NH$_2$* → NH* + H* on Si-terminated HfSi(210) (b < c < a) was studied in RPBE//rev-vdW-DF2 (remark: not checked against measurements), where its reaction energy at infinite separation of the adsorbed species equals -0.35 eV.
the gallium antimonide GaSb in F-43m, No. 216 (in biaxial tension in (110), equal strains in the plane, free along its normal) was studied in HSE06 on r2SCAN geometries (remark: on a coarse k-mesh that may miss the band edges), where its bandgap at the r2SCAN peak stress equals 0.00 eV.
Within transition-state theory with Eckart tunneling on r2SCAN-D4//ωB97X-D3(BJ), the protonolysis reaction SiBr$_4$(g) + (CH$_3$)$_3$CNH$_2$(g) → SiBr$_3$NHC(CH$_3$)$_3$(g) + HBr(g) (remark: the same calculation in ωB97M-V missed its lab check on rates) is found to have a log10 k at 100 °C (high-pressure limit, k in cm³ molecule⁻¹ s⁻¹) of -20.8, a log10 k at 200 °C (high-pressure limit, k in cm³ molecule⁻¹ s⁻¹) of -19.7, a log10 k at 300 °C (high-pressure limit, k in cm³ molecule⁻¹ s⁻¹) of -19.0 and a log10 k at 400 °C (high-pressure limit, k in cm³ molecule⁻¹ s⁻¹) of -18.5.
Within DFT (r2SCAN), an O atom (neighbours Zn at 1.91 Å (which has 4 O), Zn at 1.91 Å (4 O), In at 2.02 Å (5 O)) in amorphous indium gallium zinc oxide with an atomic ratio of In:Ga:Zn = 2:1:3 (defect-free, quenched sample 5) (remark: not checked against measurements; a learned potential made the glass) is found to have an initial-state ΔBE(O 1s) vs. the O mean in the defect-free film of -0.57 eV.
The band of the symmetric N-H stretch of weakly hydrogen-bonded NH2 bonded to Si (2 modes per cell) at the reacting site after the step N-H* + HfCl4 → N-HfCl3* + HCl on low-cristobalite SiO$_2$(101) (NH$_2$ coverage: 4.9 nm⁻²) (1.6 nm² cell) was studied in r2SCAN+rVV10 (remark: not checked against measurements; one of several forms of this termination; the product may have lower forms), where its infrared band strength per cell for out-of-plane polarisation equals 7.7 km/mol.
the protonolysis channel of the gas-phase RhCl3 + (CH3)2NNH2 reaction leading to Rh(CH3N(CH3)NH)Cl2 + HCl was studied in transition-state theory with Eckart tunneling on r2SCAN-D4//ωB97X-D3(BJ) (remark: the same calculation in ωB97M-V missed its lab check on rates; in ωB97M-V at 300 °C it's limited by collisions, so only an upper bound; a ground state's spin is unsure; overstated, as the saddle lies below the reactants), where its log10 k at 100 °C (high-pressure limit, k in cm³ molecule⁻¹ s⁻¹) equals -9.5, its log10 k at 200 °C (high-pressure limit, k in cm³ molecule⁻¹ s⁻¹) equals -9.4, its log10 k at 300 °C (high-pressure limit, k in cm³ molecule⁻¹ s⁻¹) equals -9.4 and its log10 k at 400 °C (high-pressure limit, k in cm³ molecule⁻¹ s⁻¹) equals -9.4.
Within DFT (r2SCAN), an O atom (bonded to 2 In, 1 Ga and 1 Zn; to 1 In, 1 Ga and 1 Zn without the defect; 3.80 Å from the defect) at interstitial H (charge -1; as a hydroxyl; nearest metals Zn at 2.4 Å, In at 2.6 Å, In at 2.7 Å, Ga at 2.9 Å and Zn at 2.9 Å) in amorphous indium gallium zinc oxide with an atomic ratio of In:Ga:Zn = 1:1:2 (remark: not checked against measurements; a learned potential made the glass; it may ionize in a larger cell; metals trap two of the electrons, and in HSE06 such forms are almost never as stable as charge +1; includes a lasting rearrangement of the glass; without the cell's charged background, about 0.2 eV higher per unit of positive charge; with the core hole its sign may differ) is found to have an initial-state ΔBE(O 1s) vs. the O mean in the defect-free film of 0.01 eV and an initial-state chemical shift of the O 1s XPS binding energy from the same atom's defect-free value of 0.10 eV.
Within r2SCAN+rVV10, the reaction O-AlMeCl* + H2O2 → O-AlCl(OMe)* + H2O (oxidant's insertion; following O-H* + AlMe2Cl → O-AlMeCl* + CH4; the grafted Al is bonded to one O and two OH of the surface) on α-Al$_2$O$_3$(0001) bearing 15.3 bridging OH per nm² (hydroxylated) (1.37 nm² cell) (remark: not checked against measurements) is found to have an overall barrier for reaction and desorption, taken as the largest uphill energy difference from any earlier to any later state of 0.64 eV.
Within DFT (PBEsol), Al diffusion along the [1-100] symmetric tilt boundary with a (11-22) boundary plane in hcp Ru (remark: the same calculation in r2SCAN missed its lab check) is found to have a Q ∥ [1-100] (incl. any defect formation) of 4.37 eV, a Q ∥ [11-2-3] (incl. any defect formation) of 3.82 eV, an activation energy in the easiest direction minus the bulk value of -1.22 eV and an activation energy in the easiest direction minus the bulk value, plus the segregation energy of -1.56 eV.
Within hybrid DFT (HSE06), As on Si's site next to N on C's site in 4H-SiC in P63mc (in its lowest form at each charge) (remark: not checked against measurements) is found to have an algebraically smallest eigenvalue of P$_{ij}$, the elastic dipole tensor, in the 0 charge state (positive if the crystal expands) of 0.1 eV, an intermediate eigenvalue of the elastic dipole tensor in charge state 0 (positive for lattice expansion) of 1.5 eV and a largest eigenvalue of the defect force-dipole tensor at charge 0 (positive when the defect expands the lattice) of 21.2 eV.
the reaction PH* → H* + P* on Al/Cu-terminated η2-CuAl(001) (axes b < c < a) was studied in harmonic transition-state theory on RPBE//rev-vdW-DF2, where its 200 °C forward rate constant, log10(k/s⁻¹) equals 7.4, its 300 °C forward rate constant, log10(k/s⁻¹) equals 8.4, its 400 °C forward rate constant, log10(k/s⁻¹) equals 9.1 and its lg(k$_{rev}$/s⁻¹) at 300 °C, site-normalised, unit coverages equals 4.4.
a Si dangling bond (backed by two N and one O) with added O near the interface of Si4O5N2 on Si(001) (4.1 Å into the amorphous Si4O5N2 from interface 1) was studied in DFT (r2SCAN) (remark: one site in one model; one charge is only metastable; a lower structure may be missing; the passivant also bonds to other atoms; its rebonding leaves an atom further out short of a bond; the same calculation in HSE06 missed its lab check), where its Fermi energy relative to the Si VBM at which charge states +1 and 0 are equally stable equals -0.07 eV.
a polar Pca2_1 Hf$_{0.5}$Zr$_{0.5}$O$_2$(001) slab between the O faces of two IrO$_2$(100) electrodes shorted together (8 cation planes thick, ordered alloy, rutile IrO2 strained to fit the film, abrupt single-domain model, polarization counted from cubic fluorite, with 1/2 N added for each outermost cation at its top interface, polarized toward the top interface) was studied in PBEsol with a finer k-mesh on r2SCAN+rVV10 geometries (remark: the same calculation in HSE06 missed its lab check), where its φ$_{Bn}$ at the interface where P points from the electrode into the film equals 3.03 eV, its n-type Schottky barrier with polarisation pointing towards the interface equals 2.31 eV, its hole Schottky barrier height with polarization pointing away from the interface equals 0.96 eV and its φ$_{Bp}$ at the interface where P points from the film into the electrode equals 1.69 eV.
Within ωB97M-V//ωB97X-D3(BJ), the reactant complex of the gas-phase protonolysis Pt(acac)2 + CH$_3$CH(CH$_3$)OH → Pt(CH$_3$CH(CH$_3$)O)(acac) + Hacac (singlet; Hacac: acetylacetone (enol), acac: acetylacetonate) (remark: not checked against measurements) is found to have an enthalpy at 298 K with respect to the infinitely separated reactants of -34.2 kJ/mol.
Within r2SCAN-D4//ωB97X-D3(BJ), gaseous PtCpMe3 (name: (cyclopentadienyl)trimethylplatinum) (remark: not checked against measurements) is found to have an IE_v of 7.73 eV, an adiabatic ionization potential of 7.45 eV, an adiabatic electron affinity (AEA) for forming the rearranged anion of 0.42 eV and an E(neutral) − E(anion) at the rearranged anion geometry of 2.52 eV.
Within DFT (r2SCAN), an O atom (bonded to 4 In; 3.43 Å from the defect) at an O vacancy (charge +2; the missing O was bonded to 2 In and 1 Zn; nearest metals Zn at 1.9 Å, In at 2.2 Å, In at 2.3 Å, In at 3.2 Å and In at 3.5 Å) in amorphous indium gallium zinc oxide with an atomic ratio of In:Ga:Zn = 10:1:1 (remark: not checked against measurements; a learned potential made the glass; without the cell's charged background, about 0.2 eV higher per unit of positive charge; with the core hole its sign may differ) is found to have an initial-state ΔBE(O 1s) vs. the O mean in the defect-free film of 0.15 eV and an initial-state chemical shift of the O 1s XPS binding energy from the same atom's defect-free value of -0.03 eV.